First-principles data

Q: What does DFT (r2SCAN) give for Y2Cu3Ga (space group Fmmm)?
A: The mean Bader basin volume V_Bader of Y is 15.9 Å³, the mean Bader basin volume V_Bader of Cu is 19.8 Å³ and the mean Bader basin volume V_Bader of Ga is 22.4 Å³.

Q: What does r2SCAN+U give for NiK3F6 (space group I4/m, No. 87)?
A: The mean Bader basin volume V_Bader of K is 19.3 Å³, the mean Bader basin volume V_Bader of Ni is 7.0 Å³ and the mean Bader basin volume V_Bader of F is 15.2 Å³.

Task: estimate the DFT (r2SCAN) result for FeMn4V3 (space group P4/mmm, No. 123).
Answer: mean Bader basin volume V_Bader of V 11.5 Å³, mean Bader basin volume V_Bader of Mn 14.1 Å³ and mean Bader basin volume V_Bader of Fe 13.6 Å³

Q: What does DFT (r2SCAN) give for GaCuTi (space group Immm, No. 71)?
A: The mean Bader basin volume V_Bader of Ti is 11.0 Å³, the mean Bader basin volume V_Bader of Cu is 15.2 Å³ and the mean Bader basin volume V_Bader of Ga is 16.9 Å³.